First-principles data

According to BLYP, AgCd2GaSe4 (Cm) (+2% biaxial strain in the (010) plane) has a strain energy per atom of 4.519 meV atom⁻¹ and an average of the two in-plane principal stresses (tension taken as positive) of 1.200 GPa.
According to PET-OMat-S (machine-learned potential), NbMgSr2O6 (C2/m, #12) ((001)-plane biaxial strain: -1.5%) has a strain energy per atom of 3.797 meV atom⁻¹ and an average of the two in-plane principal stresses (tension taken as positive) of -3.038 GPa.
At the PET-OMat-S (machine-learned potential) level, Sc3CoAg2 (Cmmm) (+1.2% biaxial strain in the (001) plane) shows a strain energy per atom of 1.418 meV atom⁻¹ and an average of the two in-plane principal stresses (tension taken as positive) of 0.987 GPa.
At the GFN1-xTB (tight binding) level, NiCo2HfSi5 (P3m1, #156) (uniaxial strain ε = +1.6% along [0001]) shows a strain energy per atom of 1.291 meV atom⁻¹ and a tension-positive uniaxial stress of 1.632 GPa.
According to PBEsol, Al9Cu2 (P2_1/c, #14) (sheared by +4.5% between the [010] and [100] axes) (remark: doubtful) has a strain energy per atom of 3.174 meV atom⁻¹.
According to GFN1-xTB (tight binding), AlGaIn5N7 (R3m, #160) (uniaxial strain ε = -1% along [0001]) has a strain energy per atom of 0.510 meV atom⁻¹ and a tension-positive uniaxial stress of -1.237 GPa.
According to r²SCAN+rVV10, Al3Cu2NiZrSc2 (Amm2, #38) ((100)-plane biaxial strain: +1.5%) (remark: doubtful) has a strain energy per atom of 1.080 meV atom⁻¹.
According to r²SCAN, L12 Ru3Nb (Pm-3m, #221) (uniaxial strain ε = +1.2% along [110]) (remark: doubtful) has a strain energy per atom of 1.809 meV atom⁻¹.